| Crystal | System | Method | Remark | Barrier to permeation (highest point of the easiest path through the glass, relative to the free gas) [eV] | Barrier to diffusion (highest point of the easiest path through the glass, relative to the lowest site) [eV] |
|---|---|---|---|---|---|
| amorphous phase of SiO2 | one HCl molecule, one amorphous cell, at its Si8O8 ring bottleneck, nearest atom 2.03 Å from the center in the gas-free matrix, minimum penetrant–matrix distance H–O 1.91 Å | rev-vdW-DF2 on r²SCAN+rVV10 geometries | not checked against measurements; a learned potential made the glass | 1.31 | 1.74 |